crystal  space group  case  functional  remark  result
Mg2Pd8Zn  P4/mmm  Li substituting for Pd (site 1 of 3), 1 in 32  PBEsol  -  substitution energy E_sub -0.35 eV
La4Fe2AlGaC2  I4/mmm  -  r2SCAN+rVV10  -  N(E) within ~0.4 eV of EF 0.727 states/eV per atom; spin polarisation near the Fermi level -3.15 %; largest local magnetic moment (spin contribution) 1.948 μ_B
Zr-Ir-Co compound Zr2IrCo3  R-3m  neutral point defect V(Co), 24-atom supercell, referenced to the pure elements  PBEsol  -  ΔEf 2.32 eV
dugganite-type Pb3Mn3P2TeO14  -  point defect N(P), substitution level 1/4  HSE06  not the ground state  calculated maximum bandgap in the neighbourhood of the Fermi energy 3.780 eV; calculated energy separation between the highest filled and lowest empty states 3.780 eV; cell spin magnetic moment 30 μ_B; largest local magnetic moment (spin contribution) 4.286 μ_B
AgCu2TiS4 (silver copper titanium sulfide)  I-42m  point defect P(S), substitution level 1/16  r2SCAN  -  substitution energy E_sub 1.49 eV
Rb2KTlI4  P2/m  neutral Tl vacancy, 32-atom cell  SOGGA  -  cell spin magnetic moment 1.002 μ_B; largest local magnetic moment (spin contribution) 0.081 μ_B
Ga2AlPAs2  C2  Ge substituting for Ga (next to 3 As and 1 P), 1 in 12  HSE06  doubtful: it includes the strain energy of another functional's geometry  substitution energy E_sub 1.92 eV
IrIn2O6 (iridium indium oxide)  P4_2/mnm  (001) facet, 9.8 Å thick film  PBEsol  -  N(E) within ~0.2 eV of EF 0.605 states/eV per atom; spin polarisation near the Fermi level 15.30 %; largest local magnetic moment (spin contribution) 0.206 μ_B
PuOsB4 (plutonium osmium boride)  Cmmm  -  PBEsol+SOC  not the ground state  N(E) within ~0.4 eV of EF 0.814 states/eV per atom; largest local magnetic moment (spin contribution) 3.892 μ_B; magnitude of the largest atomic orbital magnetic moment 1.924 μ_B
2H-WSe2  -  point defect Al(W), substitution level 1/8  PBEsol  doubtful: it includes the strain energy of another functional's geometry  substitution energy E_sub 2.55 eV
monoclinic LaTaO4  P2_1/c  point defect C(O) (site 3 of 4), doped with 6.25% carbon  HSE06  doubtful  largest local magnetic moment (spin contribution) 1.078 μ_B
BeCd2SeTe2(100)  I-4m2  10.6 Å thick film  rev-vdW-DF2  doubtful: it includes the strain energy of another functional's geometry  γ_surf 0.40 J m⁻²